First-principles data

compound & space group & system & method & remark & result & observed \\
\hline
RbYS$_2$ & R$\bar{3}$m, #166 & (11$\bar{2}$0) surface plane, 4.1-Å-thick slab & LAK & - & ionization potential 5.5 eV & - \\
Cd3SSeTe & Imm2 & - & DFT-PBE & - & volume 31 Å³/atom & - \\
TaNb$_3$N$_4$ & Pmm2, #25 & neutral C interstitial defect, 32-atom supercell, referenced to the pure elements & PET-OMAD-S (machine-learned potential) & - & formation energy 4.8 eV & - \\
Ba$_2$MoWO$_8$ & I$\bar{4}$, #82 & - & PBE0@PBE & - & calculated band gap 6.7 eV & - \\
Li2ReCl6 & R-3 & - & DFT (LDA) & - & largest spin moment on one atom 2.194 μB & - \\
ReSTe & F$\bar{4}$3m, #216 & (001) surface plane, 10.0-Å-thick slab & DFT-PBE & doubtful: it includes the strain energy of another functional's geometry & surface energy 0.5 J/m2 & - \\
wurtzite CdTe & - & (11$\bar{2}$0) surface plane, 4.6-Å-thick slab & DFT-PBEsol & - & ionization potential 5.6 eV & CdTe (F-43m): ionisation energy = 5.9 eV (photoemission threshold) \\
NbP & I41md & (110) surface, 5.9 Å film & DFT (LDA) & - & work function 4.2 eV & - \\
CoNiSi4 & P4/mmm & (101) surface, 6.2 Å film & DFT-PBE & - & work function 5.0 eV & - \\
Si$_2$GeSn & P3m1, #156 & - & DFT-PBE & - & volume 25 Å³/atom & - \\
PdNiGe & P4/nmm, #129 & (001) surface plane, 18.6-Å-thick slab & DFT-PBE & - & work function 4.3 eV & - \\
CrAs & Pnma, #62 & - & DFT (LDA) & - & magnetic moment 1.2 μB/atom & CrAs (zincblende, F-43m): saturation moment per atom = 1.5 μB (film, 300 K, epitaxial on GaAs(001), field in plane, SQUID magnetometry) \\
TiPBr & Pmmn & Nb substituting for Ti, 1 in 8 & PBE+D3(BJ) & - & lattice constant a 3.502 Å; lattice constant b 4.837 Å; lattice constant c 7.542 Å; mean distance from the doped site to its 6 nearest neighbours 2.527 Å; change in volume per atom -0.460 % & - \\
β-Ge3N4 & P63/m & (0001) surface, 7.7 Å film & DFT (LDA) & - & calculated band gap 0.8 eV & - \\
layered perovskite K$_2$MnF$_4$ & - & (001) surface plane, 6.6-Å-thick slab & DFT (LDA) & - & calculated band gap 1.0 eV & - \\
InAlO$_3$ & R3c, #161 & - & DFT-PBEsol & - & static dielectric constant 13 & - \\
LiCuHf$_2$Se$_5$ & Cmcm, #63 & - & hybrid DFT (HSE06) & - & calculated band gap 1.2 eV & - \\
YSc$_2$In$_2$N$_5$ & I4mm, #107 & Ti atom occupying a Sc lattice site (site 2 of 2), Ti doping level: 25% & DFT-PBEsol & doubtful & lattice constant c 23.01 Å & - \\
fcc La & Fm-3m & (001) surface, 10.3 Å film & DFT-PBEsol & - & surface energy 0.9 J/m2 & - \\
Sr$_2$H$_3$I & P$\bar{3}$m1, #164 & neutral H vacancy (12-fold site), cell size N$_{atoms}$ = 24 & DFT-PBEsol & doubtful: the moment doesn't fit the electron count, so bands are partly filled on this k-mesh & net spin moment of the cell 0.852 μB; largest spin moment on one atom 0.020 μB & - \\
Hf$_3$S$_3$Te$_2$Se & P31m, #157 & 2D form, 2 monolayers & DFT (r2SCAN) & - & ionization potential 5.1 eV & - \\
rutile SnO$_2$ & - & (100) surface plane, 4.8-Å-thick slab & DFT (LDA) & - & ionization potential 8.3 eV & SnO2 (P42/mnm): ionisation energy = 7.9 eV (valence band maximum relative to vacuum) \\
Lu$_4$S$_5$O & C2, #5 & - & DFT (r2SCAN) & - & density 6.721 g/cm³; mean distance to the nearest neighbour 2.456 Å; lattice constant a 11.42 Å; lattice constant b 6.462 Å; lattice constant c 6.793 Å; β of the conventional cell 120.3 ° & - \\
Ga4PAsSb2 & P1 & neutral Ga-on-Sb antisite (site 1 of 2), 32-atom cell & WC & - & density of states within about 0.4 eV of the Fermi level 0.152 states/eV per atom & - \\